First-principles data

α-quartz SiO2(10-10), vicinal silanol density 7.6 nm⁻², band of the Si-O stretch of OH bonded to Hf and Si (2 modes per cell) at the reacting site after the step O-H* + HfCl4 → O-HfCl3* + HCl, 1.3 nm² per periodic cell / rev-vdW-DF2 (remark: such values missed their lab check in r2SCAN+rVV10; the product may have lower forms) / intensity-weighted mean harmonic frequency: 861 cm⁻¹
β-Si3N4(0001) with 6.0 NH2 and 6.0 NH per nm², band of the scissor of CH2 bonded to two C (one mode per cell) at the reacting site after the step N-H* + Ru(EtCp)(dmpd) → N-Ru(EtCp)* + Hdmpd (dmpd = 2,4-dimethylpentadienyl), 1.5 nm² cell / r2SCAN+rVV10 (remark: such values missed their lab check in r2SCAN+rVV10; the product may have lower forms) / ω_harm: 1456 cm⁻¹
otherwise H-covered Si(001)-2×1, gain peak (mostly the Si-H stretch of SiH bonded to three Si) in the infrared difference spectrum (after less before, reacting groups only, field normal to the surface, 20 cm-1 line width) of the step H2O(g) → OH* + H* (at the two atoms of one dimer (bare Si and bare Ge)), 2.4 nm² cell / r2SCAN+rVV10 (remark: the product may have lower forms) / ω_harm: 2136 cm⁻¹
pristine Mo(110) slab, band of the bend of CH bonded to two C and two Mo (mixed with the bend of CH bonded to two C and Mo; skeletal bend at CH bonded to two C and two Mo; the highest in wavenumber of 3 such; one mode per cell) at the reacting site after the step aniline → NHPh* + H* (aniline dissociates at a bond to H), 1.1 nm² per periodic cell / DFT-PBEsol (remark: such values missed their lab check in r2SCAN+rVV10; the product may have lower forms) / ω_harm: 973 cm⁻¹
bare buckled-dimer Ge(100)-p(2×2) surface, band of the Ge-O stretch of O bonded to Ge and Mo (one mode per cell) at the reacting site after the step MoO2Cl2 → MoO2Cl* + Cl*, 1.3 nm² per periodic cell / DFT-PBEsol (remark: the product may have lower forms) / ω_harm: 463 cm⁻¹
amorphous InGaZnO4 with 6.9 OH per nm², band of the O-H stretch of OH bonded to two Ga (one mode per cell) at the reacting site after the step O-GaMe2* + H2O → O-GaMe(OH)* + CH4 (earlier: GaMe3 binds at O-H and loses Me as CH4), 1.2 nm² cell / DFT-PBEsol (remark: such values missed their lab check in r2SCAN+rVV10; one small patch, and a learned potential made the glass; the product may have lower forms) / ω_harm: 3706 cm⁻¹
hexagonal lanthana (space group P-3m1), Si_{La} center, charge +1, nearly C3v symmetry, local vibrational mode: the highest of 3, 2-fold degenerate / DFT-r2SCAN (remark: its lab check passed, but had no case like this) / harmonic vibrational wavenumber: 863 cm⁻¹ / ω_harm (reduced displacement set for functional comparison): 866 cm⁻¹ / harmonic wavenumber for ²⁸Si → ³⁰Si isotopic substitution at the Si atom of the defect: 849 cm⁻¹
hydroxylated m-HfO2(001) (7.6 μ-OH per nm²), band of the O-H stretch of OH bonded to two Hf (4 modes per cell), 1.1 nm² per periodic cell / HSE06-D3(BJ) (remark: such values missed their lab check in r2SCAN+rVV10) / intensity-weighted mean harmonic frequency: 3884 cm⁻¹